We ran DFT-PBEsol on the (001) surface of CaCu4P2 in P42/mnm (7.5 Å film) and found that its density of states within about 0.2 eV of the Fermi level is 0.399 states/eV per atom.
We ran r2SCAN+rVV10 on Al2Ni3Zn in P4/mmm, #123 and found that its density of states within about 0.2 eV of the Fermi level is 0.450 states/eV per atom.
We ran SOGGA on a (110) slab of AlCo2W in P4/mmm, #123 (3.8 Å film) and found that its density of states within about 0.2 eV of the Fermi level is 1.002 states/eV per atom.
We ran DFT (LDA) on a (010) slab of AsCu3Se4 in Pmn2_1, #31 (13.4 Å film) and found that its density of states within about 0.2 eV of the Fermi level is 0.522 states/eV per atom.
We ran DFT-PBEsol on a (001)-oriented film of thorium nitride (about 13 Å thick, with Ti for the outermost Th) and found that its density of states within about 0.2 eV of the Fermi level is 0.734 states/eV per atom.
We ran DFT-HSE06 on a (100) slab of Co2Ni3Pt4 in C2/m, #12 (12.2 Å film) and found that its density of states within about 0.2 eV of the Fermi level is 0.295 states/eV per atom, its spin polarisation near the Fermi level is -14.88 % and its largest spin moment on one atom is 2.495 μB.
When a (10-10) slab of ordered Hf0.5Ti0.5N in P-3m1, #164 (8.9 Å film) is calculated with DFT (LDA), the density of states within about 0.2 eV of the Fermi level is 0.390 states/eV per atom.
We ran mBEEF on a (10-10)-oriented film of Al3NiSc3Si2 (about 11 Å thick (on the ordered crystal's own axes), with Ti for the outermost Sc) and found that its density of states within about 0.2 eV of the Fermi level is 0.534 states/eV per atom.
When a (100) slab of CoPTe in Pmn2_1, #31 (3.6 Å film) is calculated with DFT-PBEsol, the density of states within about 0.2 eV of the Fermi level is 0.839 states/eV per atom.
We ran vdW-DF2 on a (100) slab of BiIn2Sr in Pmmn, #59 (9.7 Å film) and found that its density of states within about 0.2 eV of the Fermi level is 0.369 states/eV per atom.
We ran optB86b-vdW on a (100) slab of AsCuHfSi in P4/nmm, #129 (7.2 Å film) and found that its density of states within about 0.2 eV of the Fermi level is 0.448 states/eV per atom.
When the (11-20) surface of RuCo2Ni in P-6m2 (7.7 Å film) is calculated with DFT-HSE06 (remark: doubtful: the cells may be in different spin or electronic states, so their differences needn't come from the stated change), the density of states within about 0.2 eV of the Fermi level is 0.336 states/eV per atom and the spin polarisation near the Fermi level is -9.66 %.